| crystal | symmetry | system | method | remark | IP [eV] |
|---|---|---|---|---|---|
| Ga4In3Al5Te2Se10 | - | 2D sheet | HSE | doubtful | 6.1 |
| Ga3AlS6 | Cm | (010) surface, 7.3 Å film | optB86b-vdW | doubtful: the cells may differ in a second way, such as a distortion that only some of them made, so their differences needn't come from the stated change | 5.7 |